Formula & Symmetry & Case & Theory & Remark & Result \\
\hline
amorphous indium gallium oxide with an atomic In:Ga ratio of 2:1 & - & O atom (neighbours Ga at 1.86 Å (which has 4 O), Ga at 1.92 Å (4 O), Ga at 1.95 Å (5 O)), defect-free, melt-quenched sample 1, broadened by 1 eV, energy scale aligned to the experimental peak of ZnO & r2SCAN with half a core hole & not checked against measurements; a learned potential made the glass & O K-edge σ_abs at peak 1 of 3 1.58 Mb; oxygen K-edge photoabsorption cross section at peak 2 of 3 1.13 Mb; σ_abs at the 3rd of 3 O K-edge peaks 0.87 Mb \\
bare InP(110) surface & - & surface In atom (bonded to 3 P, and to O of the adsorbate; 0.4 Å below the adsorbate-free surface's top heavy atom) beside intact adsorbed hexafluoroacetylacetone (enol), areal coverage of 0.68 per square nanometer & HSE06 ΔSCF on r2SCAN+rVV10 geometries & its lab check passed, but had no case like this; its calibration, in a metal, may not carry over & In 3d5/2 core-level binding energy (CLBE, from the surface's pre-adsorption vacuum level, aligned to one measured peak) 448.97 eV \\
Y,Gd-codoped polar orthorhombic (Pca2_1) ZrO2 with Y on 3.12% and Gd on 3.12% of the cation sites and compensating vacancies on 1.56% of the O sites & - & stress-free, one Zr30YGdO63 SQS, homogeneous ferroelectric reversal along the tetragonal-mediated path & r2SCAN+rVV10 & - & mean anion displacement relative to the cations 0.527 angstrom; effective charge per anion over the polarization reversal path -1.97 e \\
cluster of 4 Ta atoms on the clean rutile TiO2(110) surface & - & - & r2SCAN+rVV10 & depends on the slab's thickness; this method missed its lab check; reactions weren't searched for, so a lower one may exist & relative energy of the surface-bond-cleaving geometry versus the lowest-lying intact geometry -1.14 eV \\
hydrogenated amorphous silicon-carbon alloy (a-SiC:H) with 42 at.% H (model composition Si40C44H60) & - & reaction Si-C + H2S → Si-SH + H-C of one molecule with one Si-C bond, at one 1.9 Å bond picked for a low transition state, with the attacked Si bonded to 4 C, and the leaving C to 4 Si at angles of 86°, 121° and 122° to the bond, at the transition state & r2SCAN+rVV10 & the glass is a bond-switching model & distance of the departing carbon atom from the attacked silicon atom 2.28 angstrom; distance between the attacked Si and the S of the molecule 2.66 angstrom; distance of the transferred hydrogen atom from the molecule's sulfur atom 2.03 angstrom; distance between the leaving C and the transferred H 1.14 angstrom \\
Si2Cl6* → 2 SiCl3* over Ni–Si-terminated NiSi(111) bearing 2.6 PF3 per nm² & - & 1.16 nm² of surface per periodic cell & RPBE//rev-vdW-DF2 & only an estimate, as no saddle converged; the clean surface's value is doubtful; further bonds break past the saddle; it binds differently on the clean surface & ETS(covered) − ETS(clean), both relative to the gas phase 1.90 eV \\
gaseous OsO2 & - & name: osmium dioxide & binary-encounter-Bethe (BEB) theory on Hartree-Fock orbitals with an ωB97M-V threshold & not checked against measurements & ionization rate constant Kiz for Maxwellian electrons at Te = 2 eV 1.1e-16 m³/s; ionization rate constant Kiz for Maxwellian electrons at Te = 3 eV 9.8e-16 m³/s \\
orthorhombic YF3 & Pnma & Re on Y's site & DD-RSH-CAM & this charge state isn't settled & nearest-neighbour Re–F distance, charge state +4 1.85 angstrom; off-centre displacement of the Re atom at charge +4 0.16 angstrom; nearest-neighbour Re–F distance, charge state +3 1.86 angstrom; off-centre displacement of the Re atom at charge +3 0.37 angstrom; nearest-neighbour Re–F distance, charge state +2 1.94 angstrom; off-centre displacement of the Re atom at charge +2 0.17 angstrom \\
Ge dangling bond with three Ge back-bonds in the near-interface region of Ge(001) covered by HfO2 & - & 0.7 Å into the Ge from interface 2, the lower (001) face of Ge against HfO2, total charge 0, reaction: Ge-H + HF → Ge-F + H2 & HSE06 & one path at one site in one model; an end point may not be fully relaxed; more than one step, with one saddle converged; HSE06 and r2SCAN have different tops; not checked against measurements & barrier height for the reverse reaction 0.64 eV \\
amorphous indium zinc oxide with an atomic In:Zn ratio of 1:2 & - & O atom (bonded to 1 In and 3 Zn; 2.85 Å from the defect) at an O vacancy holding two H (charge 0; as two H on metals; the missing O was bonded to 1 In and 3 Zn; nearest metals Zn at 1.8 Å, In at 1.8 Å, Zn at 2.2 Å, Zn at 2.7 Å and In at 3.2 Å) & HSE06 on r2SCAN geometries & such values missed their lab check; a learned potential made the glass & ¹⁷O QCC (C_Q) 2.57 MHz \\
AlI–F bond-breaking step AlFI* → AlI* + F* on Al-terminated D023-ZrAl3(110) & - & - & optB88-vdW//rev-vdW-DF2 & the same calculation in rev-vdW-DF2 missed its lab check & activation energy from the adsorbed reactant 0.50 eV \\
MgZnO2 (Pmc21) with Ce on 3.12% of the Mg sites (6.6×10²⁰ cm⁻³) & - & ordered alloy, periodic array of neutral dopants, at the undoped r2SCAN lattice, no spin-orbit coupling & LAK on r2SCAN geometries & not checked against measurements & mean energy of the majority-spin Ce d level in the conduction band above the valence band edge 6.17 eV; lower edge of the majority-spin Ce d band in the conduction band relative to the VBM 6.07 eV; top of the spin-majority Ce d-derived band in the CB, measured from the VBM 6.27 eV; occupancy of the majority-spin Ce d-like state in the CB 0.0 %; share on Ce of the majority-spin Ce d level in the conduction band 47 % \\
Pt(111)/w-AlN(0001)/Pt(111) capacitor in short circuit & - & 8 cation planes thick, fcc Pt strained to fit the film, abrupt single-domain model, with 1/3 N removed for each outermost cation at its top interface, polarized toward the top interface & r2SCAN+rVV10 & not checked against measurements; an electrode reconstructed; an electrode reconstructed in the reference capacitor & Δ(E_CBM − EF) at the top interface relative to the stoichiometric termination -2.06 eV \\
HfO2/Si(001) & - & Si atom (bonded to 4 Si at 2.41 to 2.54 Å; 0.8 Å from the defect's centre; 4.0 Å into the Si from the interface) at a Si vacancy (charge -1; spin moment 1 μB; 4.6 Å into the Si from the interface) in a stack & r2SCAN ΔSCF on HSE06 geometries & atoms' shifts narrowly missed their lab check; one small model of the interface; the mean of any spin-split line; atoms move off their sites; the frozen core made Si's shifts 12% too large in test molecules & XPS binding-energy shift of Si 2p from the same atom's defect-free value 0.38 eV \\
GaAlSb2 & P-4m2 & Cu_i, ordered alloy & r2SCAN+rVV10 with HSE06 band edges + a hydrogenic model with r2SCAN's band mass & a lower state may be missing; spin-orbit coupling matters here, and is left out; not converged with the cell's size; less sure for a partly filled d or f shell & trap level Et − Ev (+/0) 1.08 eV; trap depth Ec − Et (+/0) 0.01 eV \\
amorphous In-Zn oxide (In:Zn = 2:1) & - & Zn atom (bonded to 4 O; 3.00 Å from the defect) at interstitial H (charge -1; as a hydroxyl; nearest metals In at 2.4 Å, In at 2.5 Å, Zn at 2.6 Å, In at 2.7 Å and In at 2.8 Å) & r2SCAN & such values missed their lab check; a learned potential made the glass; it may ionize in a larger cell; metals trap two of the electrons, and in HSE06 such forms are almost never as stable as charge +1; includes a lasting rearrangement of the glass; the sign means little, as η is near 1 & ⁶⁷Zn quadrupolar coupling constant C_Q 21.2 MHz; EFG asymmetry parameter η 0.91 \\
amorphous oxide with a metal composition of In:Ga:Zn = 4:1:1 & - & O atom (neighbours Ga at 1.83 Å (which has 4 O), In at 2.15 Å (4 O), In at 2.15 Å (5 O); 2.47 Å from the defect) at interstitial H (charge -1; as H on metal; nearest metals In at 1.9 Å, In at 2.0 Å, In at 2.7 Å, In at 2.9 Å and In at 3.5 Å) & LAK ΔSCF on r2SCAN geometries & not checked against measurements; a learned potential made the glass; usually not the lowest form at this charge; without the cell's charged background, about 0.2 eV higher per unit of positive charge & ΔBE(O 1s) relative to the O mean in the defect-free film -0.07 eV \\
Pca2_1 Hf0.5Zr0.5O2(111) ferroelectric capacitor with Rh(111) electrodes under short-circuit boundary conditions & - & 6 cation planes thick, ordered alloy, fcc Rh strained to fit the film, abrupt single-domain model, polarization counted from cubic fluorite, polarized from bottom to top, with one O vacancy just under cation plane 2 from the bottom (by its place in the cubic fluorite), on a site that is fourfold in the bulk, one per 45 Å², neutral cell & r2SCAN+rVV10 & not checked against measurements; includes a local reversal of the film's polarization; the defect may be spread over several sites & uncorrected E_form per vacancy with μ set by O2 at 0 K 4.97 eV \\
nickel & Fm-3m & substrate-free layer, 0.49 nm thick, parallel to the (110) plane, 4-layer slab & PBEsol & - & largest local magnetic moment on any atom 0.74 Bohr magnetons; lowest site magnetic moment (largest moment taken as positive) 0.66 Bohr magnetons; summed site magnetic moments Σm_i per 4-atom cell 2.80 Bohr magnetons \\
initially bare CoSi2(111), ending in a Si-Co-Si trilayer, after adsorbing 24.6 O per nm² & - & reaction O(g) → O(surface), 1.10 nm² cell & RPBE//r2SCAN+rVV10 & not checked against measurements; a rebuilt layer, which a real surface needn't reach; the slab may be too thin & average reaction energy from zero to this coverage -6.41 eV \\
amorphous gallium zinc oxide with an atomic Ga:Zn ratio of 1:1 & - & Zn atom (neighbours O at 1.89, 1.94, 1.97 and 2.09 Å; nearest metal Zn at 2.90 Å; 3.49 Å from the defect) at an O vacancy (charge +2; the missing O was bonded to 1 Ga and 3 Zn; nearest metals Ga at 2.1 Å, Zn at 2.7 Å, Zn at 2.8 Å, Zn at 2.9 Å and Ga at 3.2 Å) & r2SCAN & such values missed their lab check; a learned potential made the glass; includes a lasting rearrangement of the glass & ⁶⁷Zn quadrupolar coupling constant C_Q 16.3 MHz; EFG asymmetry parameter η 0.17 \\
dissociation of adsorbed CH3CHCH3 into adsorbed CH3CHCH2 and H on the N/Ti-terminated TiN(100) surface & - & - & harmonic transition-state theory on optB88-vdW//rev-vdW-DF2 & the same calculation in rev-vdW-DF2 missed its lab check on barriers & log10(k1/s⁻¹), forward step, T = 200 °C 1.7; log10(k1/s⁻¹), forward step, T = 300 °C 3.7; log10(k1/s⁻¹), forward step, T = 400 °C 5.2; log10 of the reverse rate coefficient in s⁻¹ per surface site at 300 °C, for unit coverages of the reacting species 8.0 \\
amorphous oxide with a metal composition of In:Ga:Zn = 1:3:2 & - & Ga atom (bonded to 4 O; 3.57 Å from the defect) at an O vacancy with one H 2.5 Å away (charge -1; as H on metal; the missing O was bonded to 2 In, 1 Ga and 1 Zn; the metals nearest to the vacant site are In at 1.8 Å, In at 1.9 Å, Ga at 2.3 Å, Zn at 2.5 Å and Zn at 3.7 Å) & r2SCAN & such values missed their lab check; a learned potential made the glass; metals trap two of the electrons, and in HSE06 such forms are almost never as stable as charge +1 & ⁷¹Ga QCC (C_Q) -9.8 MHz; EFG asymmetry parameter η 0.89 \\
transition state for diffusion of H into the Si/Ti-terminated C54-TiSi2(131) surface & - & axes a < b < c, 1.4 H atoms/nm², between its most stable site up to 2.15 Å deep and that 2.15 to 4.3 Å deep & rev-vdW-DF2 & - & Δr_max (host atoms) 0.86 angstrom; strain energy in the host matrix 0.53 eV \\